formula, symmetry, case, theory, remark, result
the reaction (CH3)2NNH2* → CH3N(CH2)NH2* + H* on Ir(111) precovered with 7.8 CO per nm², -, 1.03 nm² cell, harmonic transition-state theory on rev-vdW-DF2, "this method missed its lab check on clean surfaces' barriers; the layer rearranges into a higher form than its reference, and a lower one may exist; any barrier to entering the layer is left out; may be too fast, as any rise to the separated fragments isn't counted", "log10 of the reactive sticking coefficient at 300 °C, neglecting site blocking by the layer -4.9"
"vacancy-compensated Ho-doped Pca2₁ ZrO₂, Ho on 6.25% of cation sites and vacancies on 1.56% of O sites", -, "stress-free cell, one SQS of composition Zr₃₀Ho₂O₆₃, uniform +P to -P reversal, polar ↔ spacer layers", r²SCAN+rVV10, 4f levels left out, cell volume per cation at the saddle point 34.28 Å^3; computed bandgap energy (at the transition state) 4.01 eV
hexagonal MoP, P6̄m2, "tin diffusion via vacancies, occupying the P lattice site, associated with a missing P atom", PBEsol on r²SCAN geometries, the same calculation in r2SCAN missed its lab check, Q at fixed vacancy concentration 2.09 eV
monoclinic ZrO2, P21/c, "F on O's site next to Sr on Zr's site, charge -1, on the O site with 3 Zr at 2.05 to 2.16 Å, atom: F with 2 Zr at 2.09 to 2.23 Å, 1 Sr at 2.31 Å and 3 O at 2.45 to 2.69 Å, part of the defect", DFT-r2SCAN, -, ground-state q_Bader(F) -0.80 e
OH-terminated anatase TiO₂(001) (4.7 terminal OH nm⁻²), -, "O atom (in C4H11O3Ti; bonded to H and Ti; accepting an H bond from O, donating an H bond to O) of the adsorbed product of the step O-Ti(OEt)3* + H2O → O-Ti(OH)(OEt)2* + EtOH (earlier: Ti(OEt)4 monomer binds at O-H and loses OEt as EtOH), coverage 0.78 × 10¹⁴ cm⁻²", PBEsol ΔSCF on r²SCAN+rVV10 geometries, not checked against measurements; the real surface's full reconstruction is left out; the product may have lower forms, O 1s chemical shift referenced to the oxygen atom bonded to 2 H in the free H₂O molecule -3.41 eV
CH₃CH* → CH₃C* + H* on the Al-terminated Ni₂Al₃(101̄1) surface, -, -, optB88-vdW//rev-vdW-DF2, the same calculation in rev-vdW-DF2 missed its lab check, forward activation barrier from the adsorbed reactant 1.40 eV
In vacancy near the pseudomorphic In₀.₅Ga₀.₅As/InP(001) interface, -, "d = 8.1 Å from interface 1 into In₀.₅Ga₀.₅As, NN: 4 As", DFT-HSE06, one site in one model; one charge is only metastable; the defect moves or rebonds away from this site; not converged with the cell's size; this method missed its lab check; includes rebonding, vertical CTL from q = +2 to q = +1 with respect to the In₀.₅Ga₀.₅As VBM 0.43 eV; energy gained by relaxing the defect in charge state +1 from the geometry of charge state +2 0.63 eV; mass-weighted displacement ΔQ between charge states +2 and +1 11.7 amu^½ Å
Si(100)-(2×1) slab with one OH at the same end of every dimer in a row and one H at the opposite end, -, "surface O atom (bonded to Si, and to Mo of the adsorbate; 0.1 Å above the adsorbate-free surface's top heavy atom) beside reacted Mo(NtBu)2(NMe2)2 (turned into C12H31MoN4 (with H from the slab, on O)), coverage 0.42 × 10¹⁴ cm⁻²", r²SCAN on r²SCAN+rVV10 geometries, "the surface is metastable, as it has a lower form; other products may be lower", "Bader atomic charge q(O) in the electronic ground state -1.46 e; O Bader charge (core-hole state, incl. hole charge) -0.89 e"
"indium zinc oxide (amorphous, 1 In per 1 Zn)", -, "O atom (neighbours Zn at 2.04 Å (which has 4 O), Zn at 2.05 Å (4 O), Zn at 2.07 Å (4 O), In at 2.07 Å (4 O); 2.31 Å from the defect) at an O vacancy (charge +2; the missing O was bonded to 2 In and 2 Zn; nearest metals In at 2.1 Å, In at 2.2 Å, Zn at 2.4 Å, Zn at 2.7 Å and Zn at 3.3 Å)", r²SCAN ΔSCF, "not checked against measurements; a learned potential made the glass; without the cell's charged background, about 0.2 eV higher per unit of positive charge", O 1s core-level shift (CLS) from the mean O binding energy in the pristine film 0.47 eV
cubic NbC, Fm3̄m, "cadmium diffusion via vacancies, occupying the C lattice site, associated with a missing C atom", optB86b-vdW on r²SCAN geometries, not checked against measurements; activation energies built on it missed their lab check, "migration barrier in all three dimensions 2.98 eV; maximum saddle-point energy of the dopant-moving jumps, with the lowest dopant–vacancy pair as zero 2.80 eV"
"(B, Y)-codoped w-AlN with B on 4.17% and Y on 4.17% of cation sites", -, "cell relaxed to zero stress, single Al₄₄B₂Y₂N₄₈ SQS, lowest-energy polarization inversion path found with no imposed uniformity, 48 f.u.", DFT-r2SCAN, not checked against measurements, barrier height for polarization switching 71.3 meV per formula unit
GaSb, F-43m, "recoiling Sb atom, bonded to 4 Ga, 144-atom cell at 0 K, kicked about 3° off [111], 68° from pointing at a bonded neighbour, on a line that passes 2.3 Å from the Ga atom 4.5 Å ahead, one trajectory after a recoil of 14.3 eV", r²SCAN molecular dynamics, -, "final N_vac(Ga) 1; final N_vac(Sb) 0.00; number of surviving interstitials, off-site atoms and antisites 2; number of same-species replacements 0.00; distance between the initial and final positions of the primary knock-on atom (PKA) 5.2 angstrom"